First-principles data

According to PBEsol, a Cr substitutional on Ti (3-fold site) in alpha-Ti3C2Si (1/24 substitution) has a substitution energy E_sub of 1.52 eV.

According to HSE06, a Cu substitutional on Pd in Sn2Pd4Ca in #140 (1/16 substitution) (remark: doubtful) has a substitution energy E_sub of 0.84 eV.

At the SOGGA11 level, an Y substitutional on In in InS in #58 (1/16 substitution) (remark: doubtful: it includes the strain energy of another functional's geometry) shows a substitution energy E_sub of -3.07 eV.

At the r2SCAN level, Hg substituting for Al (site 3 of 3) in La2CoAl8 in Cmmm (1 in 24) shows a substitution energy E_sub of 0.74 eV.

At the HSE06 level, an Al substitutional on Cd (next to 3 S and 1 Se) in Cd3Mg3S2Se4 in #156 (1/12 substitution) (remark: doubtful: it includes the strain energy of another functional's geometry) shows a substitution energy E_sub of 0.55 eV.

According to PBEsol, an As substitutional on Fe in B2 FeSi (1/16 substitution) has a substitution energy E_sub of 5.42 eV.

At the r2SCAN level, an Ag substitutional on Rh in Al2Rh4FeMn in #123 (1/16 substitution) shows a substitution energy E_sub of 2.17 eV.

At the revTPSS level, an Al substitutional on Co (6-fold site) in Co7Hf4Si6 in #229 (1/14 substitution) (remark: doubtful: it includes the strain energy of another functional's geometry) shows a substitution energy E_sub of 2.18 eV.

According to r2SCAN, a substitutional Ni dopant in alpha-Ti in #194 (1/36 substitution) has a substitution energy E_sub of 0.10 eV.

According to r2SCAN+SOC, a Pb substitutional on Cu in Cu2MgGeTe4 in #121 (1/10 substitution) (remark: doubtful: it includes the strain energy of another functional's geometry) has a substitution energy E_sub of 0.95 eV.

According to LDA, a Pb substitutional on In in AlInZnTe4 in #82 (1/8 substitution) (remark: doubtful: it includes the strain energy of another functional's geometry) has a substitution energy E_sub of 1.08 eV.

At the PBEsol level, an Al substitutional on In (site 3 of 8) in In8P3As5 in #156 (1/24 substitution) shows a substitution energy E_sub of -0.49 eV.

According to r2SCAN+SOC, Bi substituting for Sn in Ti5Sn3 in P63/mcm (1 in 12) (remark: doubtful: it includes the strain energy of another functional's geometry) has a substitution energy E_sub of 0.71 eV.

At the r2SCAN+SOC level, Bi substituting for Sn in Zr6AuSn in Pm-3 (1 in 4) shows a substitution energy E_sub of 0.70 eV.

According to r2SCAN, a Sb substitutional on Te (site 1 of 3) in Pb8Se3Te5 in #10 (1/10 substitution) (remark: doubtful) has a substitution energy E_sub of 1.48 eV.

According to r2SCAN+SOC, a Cd substitutional on Ag (site 2 of 2) in Ag2MgAsS4 in #82 (1/8 substitution) has a substitution energy E_sub of -1.22 eV.

At the mBEEF level, a Pt substitutional on Au in AuRu2Nb2 in #127 (1/6 substitution) (remark: doubtful: it includes the strain energy of another functional's geometry) shows a substitution energy E_sub of -0.46 eV.

According to r2SCAN, Si substituting for Sb in NaMgSb in P4/nmm (1 in 16) has a substitution energy E_sub of 2.33 eV.

According to PET-OMat-S (machine-learned potential), a Si substitutional on As (next to 1 As and 3 Pd) in Pd3IrAs8 in #148 (1/16 substitution) has a substitution energy E_sub of 0.39 eV.

At the MACE-MPA-0 (machine-learned potential) level, Fe substituting for Al in Rh2NiAl in P4/mmm (1 in 8) shows a substitution energy E_sub of 2.25 eV.

According to r2SCAN+SOC, a Ge substitutional on Al (next to 6 Al, 3 Ta and 3 Zr) in Al2Ta3Zr3C4 in #156 (1/6 substitution) has a substitution energy E_sub of -0.27 eV.

According to r2SCAN+SOC, Pd substituting for Cu (site 4 of 4) in Ag3Cu2 in P4mm (1 in 16) (remark: doubtful: it includes the strain energy of another functional's geometry) has a substitution energy E_sub of -0.52 eV.

According to LDA, a Cu substitutional on Si (site 5 of 5) in SiC in #156 (1/35 substitution) (remark: doubtful: it includes the strain energy of another functional's geometry) has a substitution energy E_sub of 5.48 eV.

At the HSE06 level, a S substitutional on Se (4-fold site) in NaSe2 in #122 (1/32 substitution) (remark: doubtful: it includes the strain energy of another functional's geometry) shows a substitution energy E_sub of 0.07 eV.

At the rev-vdW-DF2 level, a Pt substitutional on Pd in Pd2HfTe6 in #164 (1/8 substitution) shows a substitution energy E_sub of -0.15 eV.

At the optB88-vdW level, a Se substitutional on Te in BiPd2Te3 in #164 (1/18 substitution) (remark: doubtful: it includes the strain energy of another functional's geometry) shows a substitution energy E_sub of 0.08 eV.

At the HSE06 level, a Ge substitutional on Ga in GaPdY2 in #123 (1/8 substitution) shows a substitution energy E_sub of -0.31 eV.

According to AM05, a Cl substitutional on Se (site 2 of 9) in a sheet of Sn4HfSSe9 (1/18 substitution) (remark: doubtful: it includes the strain energy of another functional's geometry) has a substitution energy E_sub of -1.22 eV.

According to HSE06+D3(BJ), a Ca substitutional on Sr in Bi2SrO4 in #12 (1/4 substitution) (remark: doubtful: it includes the strain energy of another functional's geometry) has a substitution energy E_sub of 0.09 eV.

According to r2SCAN, a Ni substitutional on Co in Sn7Co2La3 in #10 (1/4 substitution) has a substitution energy E_sub of -0.66 eV.

According to PBEsol, a Zn substitutional on Ir (next to 1 Cr and 11 Ir) in Ir8Cr in #139 (1/24 substitution) has a substitution energy E_sub of 0.47 eV.

At the SevenNet-0 (machine-learned potential) level, C substituting for N (site 8 of 8) in Ta2W5MoN8 in P1 (1 in 16) shows a substitution energy E_sub of 0.77 eV.